At the DFT (r2SCAN) level, UPa3Rb2O12 in R-3m, #166 shows a ΔHf of -3.24 eV/atom.
At the DFT (r2SCAN) level, CrW5V4 in P4/mmm, #123 shows a ΔHf of -0.05 eV/atom.